Computed values

rev-vdW-DF2 gives the dissociation RhO(Me-amd)* → RhO* + Me-amd* on the Rh(111) surface (Me-amd: N,N'-dimethylacetamidinate) a length of the breaking Rh-N bond in the transition state of 3.84 angstrom, an imaginary frequency of the transition state (magnitude, rigid slab) of 64 1/cm, a net Bader charge on the adsorbate in the activated complex of -0.79 e and a ΔZPE‡ (forward) of 0.01 eV.